Simulation summary

Calculations on the (11-20) surface of MgYPt2Si2 [P-3m1] (10.5 Å film) with r2SCAN+SOC yield a surface energy of 1.5 J/m^2.